Compound, Space group, System, Functional, Remark, Result
Au2CrO2, P-3m1, on the lattice of Ag2CrO2, r²SCAN, doubtful, density of states within about 0.2 eV of the Fermi energy 0.351 states/eV per atom
AlB5P5As, Pm, +2% uniaxial strain along [010], r²SCAN, -, lowest optical-branch frequency at the BZ center (negative for an imaginary mode) 76.56 1/cm